DFT results

Crystal; Symmetry; Case; Method; Remark; Highest Γ-point phonon frequency [1/cm]
AgBiP₂S₆; -; nanosheet; PET-OMAD-S (machine-learned potential); without LO-TO splitting; 557
BaCaO₄Ru; No. 107; -; MACE-MPA-0 (machine-learned potential); without LO-TO splitting; 578
AgAsCa; No. 189; -; r²SCAN; without LO-TO splitting; 237
GaO₃Sc; No. 221; -; GGA-PBEsol; without LO-TO splitting; 665